compound & case & method & remark & total ionisation cross section σ_ion for 100 eV electrons [Å²] & total ionisation cross section σ_ion for 200 eV electrons [Å²] & total ionisation cross section σ_ion for 500 eV electrons [Å²] & total ionisation cross section σ_ion for 1000 eV electrons [Å²] \\
\hline
gaseous SiCl3(O2CH) & name: trichloro(formato)silane & binary-encounter-Bethe (BEB) theory on Hartree-Fock orbitals with an ωB97M-V threshold & not checked against measurements & 14.7 & 11.9 & 7.11 & 4.33 \\
gaseous SiHCl3 & name: trichlorosilane (TCS) & binary-encounter-Bethe (BEB) theory on Hartree-Fock orbitals with an ωB97M-V threshold & not checked against measurements & 11.3 & 8.76 & 5.01 & 3.00 \\